DFT results

Compound  Symmetry  Theory  Enthalpy of mixing ΔH_mix with respect to pure Ia-3 tin and Ia-3 germanium [meV per atom]
ordered Sn0.25Ge0.75  Cc  GFN1-xTB (tight binding)  -185.8